DFT results

clean α-Al₂O₃(0001), Cl atom (bonded to Al of the surface) of reacted NbCl5 (split into Cl4Nb (on Al and O) and Cl (on Al)), surface coverage 0.73 nm⁻² / PBEsol ΔSCF on r2SCAN+rVV10 geometries (remark: its lab check passed, but had no case like this; other products may be lower) / core-level Cl 2p3/2 binding energy (from the vacuum level of the adsorbate-free surface, calibrated to one measured line) 203.05 eV
bare a-InGaZnO₄, Cl atom (bonded to Ti, and to Zn of the surface) of intact adsorbed TiCl4, surface coverage 0.86 nm⁻² / PBEsol ΔSCF on r2SCAN+rVV10 geometries (remark: its lab check passed, but had no case like this; one small patch, and a learned potential made the glass) / core-level Cl 2p3/2 binding energy (from the vacuum level of the adsorbate-free surface, calibrated to one measured line) 204.65 eV
bare TiN(100), Cl atom (bonded to Al, and to Ti of the surface; one of 3 alike) of intact adsorbed AlCl3, coverage 0.86 per nm² / r2SCAN ΔSCF on r2SCAN+rVV10 geometries (remark: its lab check passed, but had no case like this) / core-level Cl 2p3/2 binding energy (from the Fermi level, calibrated to one measured line) 200.41 eV
Ru(0001) surface with a 1/4 ML p(2×2) oxygen adlayer in hcp hollow sites, Cl atom (bonded to Ta, and to 2 Ru of the surface) of intact adsorbed TaCl5, surface coverage 0.99 nm⁻² / PBEsol ΔSCF on r2SCAN+rVV10 geometries (remark: its lab check passed, but had no case like this) / core-level Cl 2p3/2 binding energy (from the Fermi level, calibrated to one measured line) 198.95 eV
adsorbate-free Mo(110), Cl atom (bonded to 3 Mo of the surface; one of 2 alike) of the adsorbed product of the step WCl4* → WCl3* + Cl* (earlier: WCl5 dissociates at its bond to Cl), surface coverage 0.89 nm⁻² / RPBE ΔSCF on r2SCAN+rVV10 geometries (remark: its lab check passed, but had no case like this; the product may have lower forms) / core-level Cl 2p3/2 binding energy (from the Fermi level, calibrated to one measured line) 199.32 eV
bare CoSi2(111), ending in a Si-Co-Si trilayer, Cl atom (in Cl3Zr; bonded to Zr, and to Si of the surface; one of 2 alike) of reacted ZrCl4 (split into Cl3Zr (on Co and Si) and Cl (on Co and Si)), coverage 0.91 per nm² / r2SCAN ΔSCF on r2SCAN+rVV10 geometries (remark: its lab check passed, but had no case like this; other products may be lower) / core-level Cl 2p3/2 binding energy (from the Fermi level, calibrated to one measured line) 198.74 eV
bare W(110), Cl atom (bonded to 3 W of the surface; one of 3 alike) of reacted Si2Cl6 (split into ClSi (on W), Cl2Si (on W) and 3 × Cl (on W)), coverage 0.88 per nm² / PBEsol ΔSCF on r2SCAN+rVV10 geometries (remark: its lab check passed, but had no case like this; other products may be lower) / core-level Cl 2p3/2 binding energy (from the Fermi level, calibrated to one measured line) 199.69 eV
hydroxylated m-HfO₂(1̄11) with terminal and bridging OH coverages of 2.3 and 2.3 nm⁻², Cl atom (bonded to Cl; accepting an H bond from O) of intact adsorbed Cl2, surface coverage 0.76 nm⁻² / HSE06 ΔSCF on r2SCAN+rVV10 geometries (remark: its lab check passed, but had no case like this; less sure, as electrons probably drifted into a level that the hole pulls down) / core-level Cl 2p3/2 binding energy (from the vacuum level of the adsorbate-free surface, calibrated to one measured line) 204.76 eV
adsorbate-free Ir(111), Cl atom (bonded to Al, and to Ir of the surface; one of 2 alike) of intact adsorbed AlCl3, surface coverage 0.98 nm⁻² / r2SCAN ΔSCF on r2SCAN+rVV10 geometries (remark: its lab check passed, but had no case like this) / core-level Cl 2p3/2 binding energy (from the Fermi level, calibrated to one measured line) 198.44 eV
adsorbate-free Rh(111), Cl atom (bonded to Si) of intact adsorbed SiCl4, surface coverage 1.01 nm⁻² / RPBE ΔSCF on r2SCAN+rVV10 geometries (remark: its lab check passed, but had no case like this; at best metastable, as a reacted form is lower; a charge-transfer final state, so the main line may lie higher) / core-level Cl 2p3/2 binding energy (from the Fermi level, calibrated to one measured line) 200.57 eV
adsorbate-free Cu(111), Cl atom (bonded to 3 Cu of the surface) of reacted Si2Cl6 (split into Cl5Si2 (on Cu) and Cl (on Cu)), surface coverage 1.14 nm⁻² / RPBE ΔSCF on r2SCAN+rVV10 geometries (remark: its lab check passed, but had no case like this; other products may be lower) / core-level Cl 2p3/2 binding energy (from the Fermi level, calibrated to one measured line) 198.34 eV
clean NiSi(010) (Pnma setting, b the shortest axis), Cl atom (bonded to Zr, and to Ni of the surface) of intact adsorbed ZrCl4, surface coverage 0.89 nm⁻² / PBEsol ΔSCF on r2SCAN+rVV10 geometries (remark: its lab check passed, but had no case like this; the thin slab distorts; the surface is metastable, as it has a lower form; a bond of the surface opens) / core-level Cl 2p3/2 binding energy (from the Fermi level, calibrated to one measured line) 198.62 eV
hydroxylated wurtzite ZnO(0001), with 5.6 bridging OH per nm², Cl atom (in AlCl2; bonded to Al, and to Zn of the surface) of the adsorbed product of the step O-H* + AlCl3 → O-AlCl2* + HCl, coverage 0.92 per nm² / HSE06 ΔSCF on r2SCAN+rVV10 geometries (remark: its lab check passed, but had no case like this; the slab has an unscreened polarization field; the slab's own field lowers the top's lines by roughly 0.2 eV against the substrate's; the product may have lower forms) / core-level Cl 2p3/2 binding energy (from the vacuum level of the adsorbate-free surface, calibrated to one measured line) 202.68 eV
bare, unpassivated (110) RuAl, Cl atom (bonded to Al and 2 Ru of the surface) of reacted SiH2Cl2 (split into ClSi (on Ru), 2 × H (on Ru) and Cl (on Al and Ru)), surface coverage 1.00 nm⁻² / RPBE ΔSCF on r2SCAN+rVV10 geometries (remark: its lab check passed, but had no case like this; other products may be lower) / core-level Cl 2p3/2 binding energy (from the Fermi level, calibrated to one measured line) 198.90 eV
bare monoclinic-phase ZrO₂ (1̄11) substrate, Cl atom (in AlCl2; bonded to Al) of reacted AlCl3 (split into AlCl2 (on O and Zr) and Cl (on Zr)), surface coverage 0.75 nm⁻² / r2SCAN ΔSCF on r2SCAN+rVV10 geometries (remark: its lab check passed, but had no case like this; other products may be lower) / core-level Cl 2p3/2 binding energy (from the vacuum level of the adsorbate-free surface, calibrated to one measured line) 203.79 eV
hydrogen-passivated Si(100)-2×1 surface with a single H on every dimer atom, Cl atom (bonded to Si of the surface) of reacted ClF3 (split into Cl (on Si) and 3 × F (on Si)), surface coverage 0.85 nm⁻² / r2SCAN ΔSCF on r2SCAN+rVV10 geometries (remark: other products may be lower) / core-level Cl 2p3/2 binding energy (from the vacuum level of the adsorbate-free surface, calibrated to one measured line) 203.82 eV